According to PBE+D3(BJ), an ultrathin sheet of 3R-NbSe<sub>2</sub> (2 monolayers) has a cleaving energy of 0.6 J/m².
At the LDA level, an ultrathin sheet of ordered Zr<sub>0.5</sub>Ti<sub>0.5</sub>Te<sub>2</sub> in P2/m, no. 10 (2 monolayers) shows a cleaving energy of 0.4 J/m².
According to PBE+D4, a sheet of delta-GaSe in P63mc (3 layers) has a cleaving energy of 0.3 J/m².
According to PBE+D3(BJ), an ultrathin sheet of Sb<sub>2</sub>Te<sub>3</sub> in Pnma, no. 62 (2 monolayers) has a cleaving energy of 0.5 J/m².
According to LDA, an ultrathin sheet of InSbSe<sub>3</sub> in R3m, no. 160 (2 monolayers) has a cleaving energy of 0.3 J/m².
According to PBE+D3(BJ), an ultrathin sheet of BiSbSeTe<sub>2</sub> in R3m, no. 160 (1 monolayer) has a cleaving energy of 0.4 J/m².
At the PBE+D3(BJ) level, an ultrathin sheet of PtSnS<sub>4</sub> in C2/m, no. 12 (1 monolayer) shows a cleaving energy of 0.4 J/m².
At the non-SCC DFTB+LJ (tight binding) level, an ultrathin sheet of C in Fmmm, no. 69 (2 monolayers) (remark: doubtful: it includes the strain energy of another functional's geometry) shows a cleaving energy of 0.6 J/m².
According to PBE+D3(BJ), an ultrathin sheet of NbScS<sub>2</sub>Se<sub>2</sub> in C2/m, no. 12 (2 monolayers) has a cleaving energy of 0.4 J/m².
At the PBE+D3(BJ) level, an ultrathin sheet of SnCdS<sub>3</sub> in R3m, no. 160 (3 monolayers) shows a cleaving energy of 0.5 J/m².
At the PBE+D3(BJ) level, an ultrathin sheet of HfSSe in P-3m1, no. 164 (2 monolayers) shows a cleaving energy of 0.4 J/m².
At the PET-OMat-S+D3(BJ) (machine-learned potential) level, an ultrathin sheet of Cd₂AsBr in R3m (thickness of 3 layers) shows a cleaving energy of 0.3 J/m².
According to r2SCAN+D3(BJ)-ATM, an ultrathin sheet of ordered SnS<sub>0.25</sub>Se<sub>1.75</sub> in Pm, no. 6 (2 monolayers) has a cleaving energy of 0.3 J/m².
At the PBE+D3(BJ) level, a sheet of In2SeS in R3m (1 layer) shows a cleaving energy of 0.3 J/m².
At the PBE+D3(BJ) level, an ultrathin sheet of tetradymite Bi<sub>2</sub>Te<sub>2</sub>S (1 monolayer) shows a cleaving energy of 0.4 J/m².
At the PET-OMat-S+D3(BJ) (machine-learned potential) level, an ultrathin sheet of InCuP<sub>2</sub>Se<sub>6</sub> in P-31c, no. 163 (2 monolayers) shows a cleaving energy of 0.3 J/m².
At the PBE+D3(BJ) level, an ultrathin sheet of 1T-SnS<sub>2</sub> (4 monolayers) shows a cleaving energy of 0.3 J/m².
At the PBE+D3(BJ) level, an ultrathin sheet of BiSbTe<sub>3</sub> in C2/m, no. 12 (2 monolayers) shows a cleaving energy of 0.5 J/m².
At the PBE+D3(BJ) level, an ultrathin sheet of TaHfSe<sub>4</sub> in P2/m, no. 10 (1 monolayer) shows a cleaving energy of 0.5 J/m².
According to MACE-MPA-0+D3(BJ) (machine-learned potential), an ultrathin sheet of Mo<sub>2</sub>ZrO<sub>8</sub> in P-3m1, no. 164 (2 monolayers) has a cleaving energy of 0.5 J/m².
At the PBE+D3(BJ) level, an ultrathin sheet of HfSTe in P3m1, no. 156 (1 monolayer) shows a cleaving energy of 0.4 J/m².
According to PET-OMAD-S+D3(BJ) (machine-learned potential), an ultrathin sheet of ordered InTe<sub>0.5</sub>Se<sub>0.5</sub> in R3m, no. 160 (1 monolayer) has a cleaving energy of 0.5 J/m².
According to SevenNet-0+D3(BJ) (machine-learned potential), an ultrathin sheet of BiTeCl in P6<sub>3</sub>mc, no. 186 (3 monolayers) has a cleaving energy of 0.3 J/m².
According to PET-OMat-S+D3(BJ) (machine-learned potential), an ultrathin sheet of ScHO<sub>2</sub> in Cmc2<sub>1</sub>, no. 36 (2 monolayers) has a cleaving energy of 1.0 J/m².
At the PBE+D3(BJ) level, an ultrathin sheet of GeS<sub>2</sub> in P4<sub>2</sub>/nmc, no. 137 (3 monolayers) shows a cleaving energy of 0.3 J/m².
According to LDA, an ultrathin sheet of Sn<sub>4</sub>TiS<sub>10</sub> in C2/m, no. 12 (1 monolayer) has a cleaving energy of 0.3 J/m².
At the PBE+D3(BJ) level, an ultrathin sheet of 3R-TaS<sub>2</sub> (1 monolayer) shows a cleaving energy of 0.5 J/m².
According to PBEsol+D3(BJ), an ultrathin sheet of portlandite CaH<sub>2</sub>O<sub>2</sub> (3 monolayers) has a cleaving energy of 0.7 J/m².
At the rev-vdW-DF2 level, a sheet of WMoO6 in Pmn21 (2 layers) shows a cleaving energy of 0.3 J/m².
According to PBE+D3(BJ), a sheet of InTe in P63/mmc (2 layers) has a cleaving energy of 0.3 J/m².
According to rev-vdW-DF2, a sheet of CuSnO2 in P4mm (3 layers) has a cleaving energy of 0.3 J/m².
According to PBE+D3(BJ), a sheet of 1T-HfS2 in P-3m1 (2 layers) has a cleaving energy of 0.4 J/m².